DFT results

crystal & system & theory & remark & result \\
\hline
wz-Ga$_{0.75}$Sc$_{0.25}$N with a cation-site Lu concentration of 2.08% & zero stress, single Ga$_{35}$Sc$_{12}$LuN$_{48}$ SQS, lowest-energy unconstrained switching path found, 48 f.u. reversed & HSE06 on r²SCAN+rVV10 geometries & not checked against measurements & barrier height for polarization switching 84.5 meV per formula unit \\
polar orthorhombic (Pca21) HfO$_2$ & (101) film, ε$_{biax}$ = +2%, homogeneous ferroelectric switching with a tetragonal intermediate structure & HSE06 on r²SCAN+rVV10 geometries & not checked against measurements & barrier height for polarization switching 64.3 meV per formula unit \\
polar orthorhombic HfO$_2$ whose cation sites are 12.5% Gd and 6.25% Ti, with 3.12% of the O sites vacant to compensate & zero stress, single Hf$_{26}$Gd$_4$Ti$_2$O$_{62}$ SQS, lowest-energy unconstrained switching path found, 32 f.u. reversed & r²SCAN+rVV10 & not checked against measurements; the polar phase is strongly distorted & barrier height for polarization switching 56.2 meV per formula unit \\
polar o-ZrO$_2$ with 6.25% of the cations replaced by Lu and 1.56% of the O sites left vacant as compensation & zero stress, single Zr$_{30}$Lu$_2$O$_{63}$ SQS, lowest-energy unconstrained switching path found, 32 f.u. reversed & HSE06 on r²SCAN+rVV10 geometries & not checked against measurements & barrier height for polarization switching 27.5 meV per formula unit \\
polar o-HfO$_2$ with 3.12% of the cations replaced by Ba and 1.56% of the O sites left vacant as compensation & uniform switching with polar-spacer interchange, (111) film, ε$_{biax}$ = +2%, one quasirandom Hf$_{31}$BaO$_{63}$ cell & GGA-PBEsol & not checked against measurements & barrier height for polarization switching 63.6 meV per formula unit; energy of the switched state referenced to the as-built state, dopants staying on the same sites 16.8 meV per formula unit; switched charge density along c divided by two (P$_s$) 45.3 μC/cm2 \\
wurtzite AlN with Mg on 12.5% of the cation sites and Sn on 12.5% of the cation sites & stress-free, one quasi-random Al36Mg6Sn6N48 cell, uniform polarization reversal through the layered hexagonal structure & HSE06 on r²SCAN+rVV10 geometries & not checked against measurements & barrier height for polarization switching 216.0 meV per formula unit \\
polar o-HfO$_2$ with 12.5% of the cations replaced by Al and 3.12% of the O sites left vacant as compensation & zero stress, single Hf$_{28}$Al$_4$O$_{62}$ SQS, homogeneous polarization switching via Pbcm, O ions crossing the cation planes & GGA-PBEsol & not checked against measurements; a more distorted form of the stress-free polar phase is lower & barrier height for polarization switching 173.5 meV per formula unit; energy of the switched state referenced to the as-built state, dopants staying on the same sites 15.9 meV per formula unit; switched charge density along c divided by two (P$_s$) 82.6 μC/cm2 \\
polar orthorhombic (Pca21) Hf0.5Zr0.5O2 with Mg on 3.12% of the cation sites and compensating vacancies on 1.56% of the O sites & (111) film at 0% biaxial strain, one quasi-random Zr16Hf15MgO63 cell, lowest unconstrained path found for polarization reversal in 32 formula units & LDA & not checked against measurements; its saddle is one of uniform reversal & barrier height for polarization switching 38.3 meV per formula unit \\